Calculations on tBuCOOH adsorbed on α-cristobalite SiO2(101) with 2.4 OSiMe3 and 2.4 OH per nm² (associative (non-dissociative) adsorption at 0.61 nm⁻²) with rev-vdW-DF2//r2SCAN+rVV10 (remark: not checked against measurements; one of several forms of this termination; at best metastable, as a reacted form is lower in r2SCAN+rVV10) yield an E_slab+ads − E_slab − E_ads,free of -0.65 eV.